Computed values

| formula | system | functional | r$_{min}$(S–Bi), charge state q = 0 [Å] | S off-site displacement, q = 0 [Å] |
|---|---|---|---|---|
| α-bismuth telluride | sulfur substituting for tellurium, at the 6c lattice site, which has 3 bismuth and 2 tellurium atoms as neighbours (mean distance 3.36 Å) | DD-RSH-CAM | 2.76 | 0.48 |